compound	symmetry	case	functional	result	experiment
Zn3Al2S6 (zinc aluminum sulfide)	C2, #5	-	r²SCAN	density ρ 3.28 g/cc; energy relative to competing phases 20 meV/atom; cohesive energy 3.76 eV/atom	-
BaSrMgWO6	F-43m, #216	-	r²SCAN	density ρ 6.82 g/cc; energy relative to competing phases 11 meV/atom; cohesive energy 6.06 eV/atom	-
CaLaCoNbO6	Pc, #7	-	r²SCAN	density ρ 5.75 g/cc; energy relative to competing phases 12 meV/atom; cohesive energy 6.36 eV/atom	-
Ag8Al8PoS15	C2, #5	-	r²SCAN	density ρ 4.21 g/cc; cohesive energy 3.91 eV/atom	-
dititanium nitride	P-3m1, #164	spin-paired calculation	r2SCAN+rVV10	density ρ 4.95 g/cc; cohesive energy 6.34 eV/atom; N(E_F) 1.138 per eV per atom	Ti2N (P42/mnm): density = 4.91 g/cm³ (X-ray density)
Hf3Sn intermetallic	P4_2/n, #86	-	r2SCAN+rVV10	density ρ 12.19 g/cc; energy relative to competing phases 59 meV/atom; cohesive energy 6.14 eV/atom; N(E_F) 0.83 per eV per atom	-
CaNiRuGe2 (calcium nickel ruthenium germanide)	I-4m2, #119	-	r²SCAN	density ρ 6.69 g/cc; energy relative to competing phases -13 meV/atom; cohesive energy 4.73 eV/atom; N(E_F) 0.32 per eV per atom	-
Rb2CaBr4 (rubidium calcium bromide)	I4/mmm, #139	-	r2SCAN+rVV10	density ρ 3.31 g/cc; energy relative to competing phases 38 meV/atom; cohesive energy 3.52 eV/atom	-
Cu63In intermetallic	Fm-3m, #225	spin-paired calculation	r²SCAN	density ρ 9.21 g/cc; cohesive energy 3.87 eV/atom; N(E_F) 0.277 per eV per atom	-
SrB4 (strontium boride)	P4/mbm, #127	spin-paired calculation	r2SCAN+rVV10	density ρ 3.85 g/cc; cohesive energy 5.83 eV/atom; N(E_F) 0.132 per eV per atom	-
Cu6Zn3Sn3Se4S8	Cm, #8	-	r²SCAN	density ρ 5.00 g/cc; energy relative to competing phases 19 meV/atom; cohesive energy 3.49 eV/atom	-
In4AsP3	Amm2, #38	-	r2SCAN+rVV10	density ρ 4.98 g/cc; energy relative to competing phases 4 meV/atom; cohesive energy 3.38 eV/atom	-
Sr2Bi2S5 (strontium bismuth sulfide)	P-3m1, #164	-	r²SCAN	density ρ 5.07 g/cc; energy relative to competing phases 53 meV/atom; cohesive energy 3.84 eV/atom	-
diniobium nitride	Pnma, #62	-	r²SCAN	density ρ 8.18 g/cc; cohesive energy 6.86 eV/atom; N(E_F) 0.475 per eV per atom	Nb2N (hexagonal, P63/mmc): density = 8.33 g/cm³
Zn4TeSe3	I-42m, #121	-	r2SCAN+rVV10	density ρ 5.47 g/cc; energy relative to competing phases 14 meV/atom; cohesive energy 2.91 eV/atom	-
Ag2GeTe2Se	Imm2	-	r2SCAN+rVV10	density ρ 5.99 g/cc; energy relative to competing phases 58 meV/atom; cohesive energy 3.09 eV/atom; N(E_F) 0.20 per eV per atom	-
AcMgAgP2 (actinium magnesium silver phosphide)	P3m1, #156	-	r²SCAN	density ρ 5.96 g/cc; energy relative to competing phases -15 meV/atom; cohesive energy 3.98 eV/atom	-
HfCo3 intermetallic	Pm-3m, #221	-	r²SCAN	density ρ 11.61 g/cc; energy relative to competing phases 156 meV/atom; cohesive energy 5.22 eV/atom; N(E_F) 1.04 per eV per atom	-
K2MgZnF6 (potassium magnesium zinc fluoride)	P4/mmm, #123	-	r²SCAN	density ρ 3.62 g/cc; energy relative to competing phases 1 meV/atom; cohesive energy 4.22 eV/atom	-
β-molybdenum digermanide	-	-	r²SCAN	density ρ 8.88 g/cc; energy relative to competing phases 47 meV/atom; cohesive energy 4.56 eV/atom; N(E_F) 0.12 per eV per atom	density = 8.91 g/cm³ (β, MoSi2 type, calculated from X-ray cell)
Ni4Sb3Te5	R3	-	r2SCAN+rVV10	density ρ 8.15 g/cc; energy relative to competing phases 49 meV/atom; cohesive energy 3.59 eV/atom; N(E_F) 0.50 per eV per atom	-
Ba3Bi2Se6	C2/m	-	r2SCAN+rVV10	density ρ 5.99 g/cc; energy relative to competing phases 50 meV/atom; cohesive energy 4.03 eV/atom	-
WIr2	Immm	-	r²SCAN	density ρ 21.43 g/cc; energy relative to competing phases 129 meV/atom; cohesive energy 7.64 eV/atom; N(E_F) 0.70 per eV per atom	-
PbLa3I3	I4132	-	r2SCAN+rVV10	density ρ 6.16 g/cc; energy relative to competing phases -7 meV/atom; cohesive energy 4.25 eV/atom; N(E_F) 0.45 per eV per atom	-